According to DFT (PBEsol), the (110) facet of Sc-Ag-Al compound Sc2Ag2Al [Cmmm, No. 65] (t_film = 4.2 Å) has a work function of 3.52 eV.
At the SevenNet-0 (machine-learned potential) level, CaIn2PbBr6 (calcium indium lead bromide) [R3, No. 146] shows a shear modulus (Hill average) of 5.16 GPa, a Young's modulus (Hill average) of 14.36 GPa, an elastic constant C11 of 32.73 GPa, an elastic constant C12 of 23.55 GPa, an elastic constant C13 of 18.37 GPa and an elastic constant C33 of 22.04 GPa.
At the DFT (PBEsol) level, C substituting for N (site 2 of 2) in Hf5N4 [R-3m] (1 in 16) shows a density of states within about 0.4 eV of the Fermi level of 0.424 states/eV per atom.
At the DFT (PBEsol) level, Ag2In4AsPTe4 [C222, No. 21] (remark: doubtful: it relaxed to a cell whose proportions differ from the given one's by over 8%) shows a transverse speed of sound in a polycrystal of 1.730 km/s and an elastic Debye temperature of 184.5 K.